Simulation summary

At the r2SCAN+rVV10 level, the (100) surface of Ba2 Ga1 S5 Sb1 (Pnma, orthorhombic) (S-terminated, with Sb beneath) shows a surface energy σ of 0.49 J/m2.

According to r²SCAN, the (0001) surface of Ge1 Ni2 Sr1 (P63/mmc, hexagonal) (terminated by half a plane of Sr, with Ni beneath) has a surface energy σ of 1.04 J/m2.

According to r²SCAN, the (001) surface of Ca1 F2 (Pnma, orthorhombic) (F-terminated, with Ca beneath) has a surface energy σ of 0.67 J/m2. In experiments on Ca1 F2 (phase not stated), the surface energy is 0.45 J/m² (78 K).

At the r2SCAN+rVV10 level, the (010) surface of In2Te5(I) (Te-terminated, with Te and Te beneath) shows a surface energy σ of 0.31 J/m2.

According to r²SCAN, the (100) surface of Nb2O2F3 (C2/c) (ending in half a plane of F over F and Nb) has a surface energy σ of 0.73 J/m2.

According to r2SCAN+rVV10, the (010) surface of Br4 Cs2 Zn1 (Pnma, orthorhombic) (Br-terminated, with Cs2ZnBr2 beneath) has a surface energy σ of 0.20 J/m2.

At the r²SCAN level, the (001) surface of Si3 Ti5 (I4/mcm, tetragonal) (terminated by half a plane of Si, with 2 Ti beneath) shows a surface energy σ of 2.13 J/m2.

According to r²SCAN, the (111) surface of cubic YSn3 (YSn3-terminated, with YSn3 beneath) has a surface energy σ of 0.44 J/m2.

At the r²SCAN level, the (011) surface of Gd3 Zn11 (Immm, orthorhombic) (terminated by half a plane of Zn, with Zn and Zn beneath) shows a surface energy σ of 1.23 J/m2.

According to r²SCAN, the (001) surface of Ca1 O3 Se1 (P21/c, monoclinic) (O-terminated, with Ca beneath) has a surface energy σ of 0.59 J/m2.

At the r2SCAN+U level, the (001) surface of NiC2O4 (P21/c) (ending in O over O and C) shows a surface energy σ of 0.36 J/m2.

According to r²SCAN, the (100) surface of Sc5WRu6 (Cmmm) (ending in Sc5WRu6 over Sc5WRu6) has a surface energy σ of 2.28 J/m2.

According to r²SCAN, the (001) surface of Mo3 Sc2 Si4 (Pnma, orthorhombic) (Sc2Mo2-terminated, with Si beneath) has a surface energy σ of 2.40 J/m2.

At the r²SCAN level, the (001) surface of Ca4 N4 Si1 (P21/c, monoclinic) (Ca-terminated, with N beneath) shows a surface energy σ of 1.00 J/m2.

At the r2SCAN+U level, the (100) surface of quadruple perovskite YCu3Fe4O12 (Im-3) (ending in half a plane of Fe over 2 O) shows a surface energy σ of 1.88 J/m2.

According to r²SCAN, the (101) surface of Lu2 Mo1 O6 (I-42m, tetragonal) (LuO-terminated, with O beneath) has a surface energy σ of 0.95 J/m2.

According to r²SCAN, the (010) surface of DyCd3 (Cmcm) (ending in 2 Cd over Dy) has a surface energy σ of 0.94 J/m2.

According to r²SCAN, the (100) surface of Ni1 Ti2 (Fd-3m, cubic) (terminated by half a plane of Ti, with 2 Ni beneath) has a surface energy σ of 2.23 J/m2.

At the r2SCAN+U level, the (100) surface of CaMn2O4 marokite (Ca-terminated, with O and Mn2O3 beneath) shows a surface energy σ of 0.88 J/m2.

At the r2SCAN+U+rVV10 level, the (01-1) surface of CoSeO4·5H2O (P-1, triclinic) (terminated by H (out of OH3), with H (out of OH), O, half a plane of O, H, H, half a plane of O, O (out of OH), SeH, OH2 (out of OH3) and H beneath) shows a surface energy σ of 0.32 J/m2.

According to r2SCAN+rVV10, the (010) surface of In2 P4 Sr3 (Pnnm, orthorhombic) (Sr-terminated, with P beneath) has a surface energy σ of 0.92 J/m2.

According to r²SCAN, the (001) surface of O8 Ru1 Ti3 (Immm, orthorhombic) (terminated by 2 O, with Ti3RuO4 beneath) has a surface energy σ of 0.72 J/m2.

At the r2SCAN+rVV10 level, the (101) surface of orthorhombic SnSe (Pnma, orthorhombic) (terminated by half a plane of Sn, with Sn beneath) shows a surface energy σ of 0.38 J/m2.

According to r²SCAN, the (11-20) surface of Ca3 Co1 Ir1 O6 (R-3c, rhombohedral) (terminated by 2 Ca, with 2 O beneath) has a surface energy σ of 1.02 J/m2.

At the r²SCAN level, the (110) surface of B6 O12 Te1 Zn4 (I-43m, cubic) (terminated by half a plane of B, with 2 O beneath) shows a surface energy σ of 1.31 J/m2.

According to r²SCAN, the (130) surface of Ba1 Fe1 N2 (Cmce, orthorhombic) (Ba-terminated, with N, Fe, N and Ba beneath) (remark: The ionisation energy lies outside the usual range, so it may be wrong) has a surface energy σ of 0.82 J/m2.

At the r2SCAN+rVV10 level, the (110) surface of zinc-blende GaSb (F-43m) (ending in GaSb over GaSb) shows a surface energy σ of 0.69 J/m2.

At the r²SCAN level, the (100) surface of RuSi (C2/m) (ending in RuSi over RuSi) shows a surface energy σ of 1.62 J/m2.

According to r²SCAN, the (100) surface of Ge4 Sc5 (Pnma, orthorhombic) (Ge-terminated, with 2 Sc and 2 Sc beneath) has a surface energy σ of 1.37 J/m2.

According to r²SCAN, the (001) surface of Ba2 In1 Sn1 (P21/m, monoclinic) (Ba-terminated, with Sn beneath) has a surface energy σ of 0.64 J/m2.

At the r²SCAN level, the (100) surface of S1 Zr3 (Cmcm, orthorhombic) (S1 Zr3-terminated, with S1 Zr3 beneath) shows a surface energy σ of 1.72 J/m2.

According to r²SCAN, the (101) surface of Ba2 Bi1 Co1 O6 (I4/mmm, tetragonal) (terminated by half a plane of Co, with O beneath) has a surface energy σ of 0.92 J/m2.